Computed values

| Formula | Symmetry | System | Theory | Remark | Result |
|---|---|---|---|---|---|
| CoFe₅Mn₂ | I4mm | - | r2SCAN | doubtful | C44 81.98 GPa; Poisson's ratio (Voigt–Reuss–Hill average) 0.356; isotropic aggregate V_P 5.318 km/s; polycrystalline transverse sound velocity 2.515 km/s; Debye characteristic temperature from elastic data 364.9 K |
| Sc4Ir2Si | - | (0001) film, about 15 Å thick (on the ordered crystal's own axes) | MS-B86bl | - | density of electronic states g(E) within roughly 0.2 eV on either side of the Fermi level 0.540 states/eV per atom |
| Hf₂Ti₃C₂N₃ | R3̄m | W on the Hf site (WHf), on 1 of 8 sublattice sites | r2SCAN+SOC | - | density of electronic states g(E) within roughly 0.4 eV on either side of the Fermi level 0.329 states/eV per atom |
| LuNa₃Cl₆ (112̄0) | R3̄ | slab thickness = 14.0 Å | r2SCAN | - | conduction band minimum below the vacuum level 2.07 eV |
| Co₂Cr₂VTa₃ | I4mm | - | r2SCAN | - | V/N 13.7 Å3/atom |
| Co3Ni3Cu | P63/m | (10-10) surface, 11.3 Å film | HSE06 | - | theoretical bandgap 0.00 eV |
| caesium ozonide | P2₁/c | - | PBEsol | - | V/N 20.0 Å3/atom |
| VWO5 | P1 | - | HSE12 | - | theoretical bandgap 2.16 eV |
| double perovskite AlLiK₂H₆ | - | Na on the K site (NaK), on 1 of 8 sublattice sites | LDA | doubtful: it includes the strain energy of another functional's geometry | substitutional energy 0.52 eV |
| ScZrS | P4/nmm | Mo substituting for Sc, 1 in 8 | r2SCAN | doubtful | lattice parameter c 9.192 Å; average bond length at the dopant site (5 nearest neighbors) 2.649 Å |
| Mg5ZnO6 | R32 | P substituting for O (site 1 of 3), 1 in 24 | HSE06 | - | theoretical E_gap (HOMO-LUMO) 1.557 eV; net μ_spin per cell 1 Bohr magnetons; max. atomic spin moment m_s 0.334 Bohr magnetons |
| ordered Ca₂Pt₄Al₂.₇₅Ga₀.₂₅Si | Imm2 | - | r2SCAN | - | density of electronic states g(E) within roughly 0.4 eV on either side of the Fermi level 0.447 states/eV per atom |
| FeLa₃C₃ | Cmcm | - | r2SCAN | - | net magnetization 0.23 Bohr magnetons per atom |
| Rb3O4F | I4/mmm | (100) surface, 10.1 Å film | PBEsol | - | work function φ 3.62 eV |
| Ge5Si7 | Pm | C substituting for Ge (site 1 of 5), 1 in 10 | HSE06 | doubtful: it includes the strain energy of another functional's geometry | substitutional energy 1.51 eV |
| Ni₃Pt₅Si₈ | Pm | Co on the Ni site (CoNi) (site 1 of 3), on 1 of 6 sublattice sites | r2SCAN | doubtful | substitutional energy -0.04 eV |